DFT results

AlNbO$_7$Sc$_2$ (space group Cm, #8) by HSE06 -> separation of the closest pair of atoms 1.773 Å
Ge$_4$Ir$_3$La$_2$Mg (space group P-4m2, #115), Cd incorporated on the Mg sublattice, 1 in 4 by AM05 -> N(E) within ~0.4 eV of E$_F$ 0.601 states/eV per atom
elemental silicon (space group P2$_1$/m, #11), (110) facet, 9.7 Å film, hydrogen-capped by revTPSS (remark: doubtful: it includes the strain energy of another functional's geometry) -> surface energy referenced to the bulk and molecular H$_2$ 0.034 J/m^2
lithium strontium orthosilicate (space group I-42m, #121), neutral vacancy on the Si sublattice, 32-atom cell by PBEsol -> total spin moment m$_s$ of the cell 4.001 Bohr magnetons, largest atomic spin magnetic moment 0.667 Bohr magnetons
zinc-blende CdS (space group F-43m), Si substituting for S, 1 in 16 by LDA (remark: doubtful: it includes the strain energy of another functional's geometry) -> substitution energy E$_{sub}$ 4.49 eV
NpAs2 (space group P4/nmm), neutral Np vacancy, 24-atom cell, As-rich by MACE-MPA-0 (machine-learned potential) -> energy of formation 2.18 eV
BeCdSe$_2$ (space group Pmn2$_1$, #31), (100) facet, 9.7 Å film by HSE06 -> surface energy σ 0.28 J/m^2
Cu$_4$Sn$_2$Sr (space group I4/mcm, #140), (101) facet, 14.0 Å film by r²SCAN -> surface energy σ 0.95 J/m^2
AsIn$_4$Sb$_3$ (space group Pm, #6), neutral vacancy on the As sublattice, 32-atom cell, from the pure elements by BEEF-vdW (remark: doubtful: it includes the strain energy of another functional's geometry) -> energy of formation 1.68 eV
MgPd$_{12}$Zr$_3$ (space group P4/mmm, #123), neutral vacancy on the Pd sublattice (site 1 of 5), 32-atom cell by r²SCAN -> N(E) within ~0.4 eV of E$_F$ 0.273 states/eV per atom
Cu$_2$P (space group Fm-3m, #225), (111) facet, 15.6 Å film by HSE06 -> calculated band gap E$_g$ 0.00 eV
FrCuCl3 (space group C2/c), neutral Cl vacancy (5-fold site), 30-atom cell, from the pure elements by PBEsol -> energy of formation 0.79 eV
CaGaLiN$_2$ (space group P2$_1$/c, #14), (010) facet, 3.4 Å film by r²SCAN -> electron affinity (EA) 2.47 eV
Br$_6$Cs$_2$Ge (space group Fm-3m, #225), (110) facet, 3.8 Å film by r²SCAN -> ionization energy 6.51 eV
BaBi$_2$Ca$_2$SSr (space group Fmm2, #42) by PBEsol -> volume per atom 34.2 Å³/atom
Br$_4$Cd$_2$Cl$_4$K$_3$Rb (space group Amm2, #38) by PET-OMAD-S+D3(BJ) (machine-learned potential) -> highest Gamma-point phonon wavenumber of the calculated cell 295.6 cm-1
AgAlCd$_2$S$_4$ (space group I-42m, #121), (100) facet, 5.7 Å film by HSE06 -> calculated smallest valence-to-conduction band gap at the same k-point 2.627 eV
CdHg$_2$S$_4$Sn (space group I-4, #82) by PET-OMAD-S (machine-learned potential) -> highest Gamma-point phonon wavenumber of the calculated cell 268.9 cm-1
B$_4$Ir$_3$Rh$_3$Sc$_2$ (space group P2/m, #10), Co incorporated on the Rh sublattice (site 1 of 3), 1 in 6 by BEEF-vdW (remark: doubtful: it includes the strain energy of another functional's geometry) -> substitution energy E$_{sub}$ 0.34 eV
S$_3$Sb$_4$SeTe$_2$ (space group R3m, #160) by rVV10 -> elastic stiffness constant C$_{13}$ 24.40 GPa, elastic stiffness constant C$_{33}$ 45.29 GPa, elastic stiffness constant C$_{44}$ 24.02 GPa, ν (Hill average) 0.267
Tl2AlF5 (space group Cmcm), Pb substituting for Tl, 1 in 8 by r2SCAN+rVV10 -> total spin moment m$_s$ of the cell 1 Bohr magnetons, largest atomic spin magnetic moment 0.173 Bohr magnetons
BiCsGaH (space group P3m1, #156), (11-20) facet, 9.1 Å film by PBEsol -> electron affinity (EA) 2.63 eV
YSc2PtGa3Ge2 (space group Amm2), neutral Ge vacancy, 36-atom cell by r²SCAN -> N(E) within ~0.4 eV of E$_F$ 0.391 states/eV per atom
geikielite (MgTiO3) (space group R-3), Br substituting for O, 1 in 24 by r²SCAN (remark: doubtful: the cell isn't fully relaxed) -> calculated widest band gap in the vicinity of the Fermi level 2.906 eV, calculated E$_{gap}$ (HOMO-LUMO) 0.767 eV; vs expt.: undoped MgTiO3 (R-3): band gap 3.7 eV (298 K)